In experiments on unstrained Sn (I41/amd), the band gap is 0 eV (a metal, no gap).
Q: What does HSE give for white tin (Sn) (-3.6% uniaxial strain along [100])?
A: The computed band gap is 0.00 eV.

Task: estimate the r²SCAN result for Co2InMn in Fm-3m (remark: without LO-TO splitting).
Answer: highest phonon wavenumber at q = 0 (without LO–TO splitting) 245 cm-1